Simulation summary

compound & symmetry & functional & remark & energy relative to the composition-weighted average of HfC and HfN in their Fm$\bar{3}$m forms [meV per atom] \\
\hline
Hf$_4$CN$_3$ & Pm$\bar{3}$m, cubic & PBE & doubtful: it includes the strain energy of another functional's geometry & -48.41 \\
Hf4C3N & Pm-3m & PBEsol & doubtful: it includes the strain energy of another functional's geometry & -53.28 \\